Computed values

K2BaCu(NO2)6 (Fmmm)
functional: DFT (r2SCAN)
C44: 2.5 GPa
C55: 0.2 GPa
C66: 2.8 GPa

Nd2O2Te (I4/mmm)
functional: DFT (r2SCAN)
C11: 173 GPa
C12: 42.8 GPa
C13: 41.4 GPa
C33: 119 GPa
C44: 22.4 GPa
C66: 55.1 GPa

C14H10N4O6Zn (P-1, triclinic)
functional: r2SCAN+rVV10
C24: 0.3 GPa
C25: -0.3 GPa
C26: -2.8 GPa
C34: -1.1 GPa
C35: -12.4 GPa
C36: -1.2 GPa

Y3Au3Zn8 (C2/m, monoclinic)
functional: DFT (r2SCAN)
C11: 154 GPa
C12: 60.9 GPa
C13: 68.4 GPa
C22: 153 GPa
C23: 89.5 GPa
C33: 149 GPa

Ba3CaTe4 (P2/c, monoclinic)
functional: r2SCAN+rVV10
C11: 59.6 GPa
C12: 17.9 GPa
C13: 25.5 GPa
C22: 59.0 GPa
C23: 25.5 GPa
C33: 51.2 GPa

LuFe4Ge2 (Pnnm, orthorhombic)
functional: DFT (r2SCAN)
C44: 53.1 GPa
C55: 102 GPa
C66: 77.9 GPa

MgV2O6 (C2/c)
functional: DFT (r2SCAN)
C44: 28.8 GPa
C55: 34.5 GPa
C66: 46.1 GPa
C15: 0.0 GPa
C25: -6.7 GPa
C35: -0.9 GPa

ZrInAl (I41/amd, tetragonal)
functional: DFT (r2SCAN)
C11: 182 GPa
C12: 73.3 GPa
C13: 52.9 GPa
C33: 178 GPa
C44: 67.4 GPa
C66: 85.8 GPa

SrCa7Mn6Ti2O23 (P1, triclinic)
functional: r2SCAN+U
C11: 297 GPa
C12: 121 GPa
C13: 107 GPa
C22: 271 GPa
C23: 131 GPa
C33: 242 GPa

RhIr2Cu (C2/m, monoclinic)
functional: DFT (r2SCAN)
C11: 521 GPa
C12: 141 GPa
C13: 189 GPa
C22: 558 GPa
C23: 206 GPa
C33: 505 GPa

α-copper iodate
functional: DFT (r2SCAN)
C11: 82.4 GPa
C12: 22.9 GPa
C13: 33.1 GPa
C22: 31.0 GPa
C23: 33.7 GPa
C33: 92.5 GPa

BaZr4(AsO4)6 (R-3, rhombohedral)
functional: DFT (r2SCAN)
C11: 75.4 GPa
C12: 10.4 GPa
C13: 41.8 GPa
C33: 129 GPa
C44: 51.0 GPa
C14: -10.0 GPa

Tb2Ni12P7 (P-6, hexagonal)
functional: DFT (r2SCAN)
C11: 307 GPa
C12: 143 GPa
C13: 125 GPa
C33: 279 GPa
C44: 74.8 GPa

Na2PbP2O7 (P-1, triclinic)
functional: DFT (r2SCAN)
C44: 26.1 GPa
C55: 27.9 GPa
C66: 23.1 GPa
C14: 7.0 GPa
C15: 5.3 GPa
C16: 4.1 GPa

Ba2Cu2VF12 (P-1, triclinic)
functional: r2SCAN+U
C45: -0.3 GPa
C46: -3.8 GPa
C56: 2.9 GPa

MnSc2ZrS6 (R3, rhombohedral)
functional: DFT (r2SCAN)
C15: 1.6 GPa

BiSb3 (R-3m)
functional: r2SCAN+rVV10
C11: 91.3 GPa
C12: 26.6 GPa
C13: 24.4 GPa
C33: 36.6 GPa
C44: 28.3 GPa
C14: 17.4 GPa

Y2Al2Ge3 (C2/m, monoclinic)
functional: DFT (r2SCAN)
C44: 37.5 GPa
C55: 44.5 GPa
C66: 38.9 GPa
C15: -16.0 GPa
C25: 0.9 GPa
C35: 6.7 GPa

Li4FeRuO6 (C2)
functional: r2SCAN+U
C11: 239 GPa
C12: 67.9 GPa
C13: 40.7 GPa
C22: 244 GPa
C23: 38.8 GPa
C33: 202 GPa

HfTi2Ni3PdAs4 (Pm, monoclinic)
functional: DFT (r2SCAN)
C11: 207 GPa
C12: 107 GPa
C13: 97.4 GPa
C22: 226 GPa
C23: 116 GPa
C33: 271 GPa

In4AsP3 (Amm2)
functional: r2SCAN+rVV10
C11: 119 GPa
C12: 31.0 GPa
C13: 53.9 GPa
C22: 119 GPa
C23: 54.1 GPa
C33: 95.7 GPa

Ti8C4O3 (C2/m, monoclinic)
functional: DFT (r2SCAN)
C46: 1.4 GPa

Ti3C2 (Fddd)
functional: DFT (r2SCAN)
C11: 356 GPa
C12: 106 GPa
C13: 82.5 GPa
C22: 343 GPa
C23: 90.4 GPa
C33: 390 GPa

Ba8AgBi5 (I-4, tetragonal)
functional: r2SCAN+rVV10
C11: 55.5 GPa
C12: 10.9 GPa
C13: 11.7 GPa
C33: 54.0 GPa
C44: 12.4 GPa
C66: 12.9 GPa